Calculated properties

With r2SCAN meta-GGA, we obtain for Ca₃Au₂Bi in #164 (remark: metallic, and in good metals electrons carry most of the heat) a Pugh ratio (K/G) of 2.17, a longitudinal sound velocity of 3.00 km s⁻¹, a transverse sound velocity of 1.61 km s⁻¹, a Debye velocity of 1.79 km s⁻¹, a θ_D of 179 K and a κ_ph,min of 0.39 W/m·K.